TaW2Mo (Pm) by DFT-PBEsol -> resistivity ρ at 300 K 4.1 μΩ-cm
Ti₂ZnGa (I4/mmm), keeping the Ti₂ZnSn lattice by DFT-PBEsol -> resistivity ρ at 300 K 27.9 μΩ-cm